| compound | system | functional | remark | shortest Ni–Al bond length [Å] | largest bond length d(Ni–Al) [Å] | shortest Ni–Ni bond [Å] | largest bond length d(Ni–Ni) [Å] | Ni–W bond length to the adsorbate [Å] |
|---|---|---|---|---|---|---|---|---|
| clean (110)-oriented NiAl surface | surface Ni atom (bonded to 6 Al and 4 Ni, and to W of the adsorbate; 0.2 Å below the adsorbate-free surface's top heavy atom) beside reacted WCl6 (split into Cl4W (on Al and Ni) and 2 × Cl (on Al and Ni)), coverage = 1.08/nm2 | r2SCAN+rVV10 | other products may be lower | 2.40 | 2.54 | 2.74 | 2.90 | 2.23 |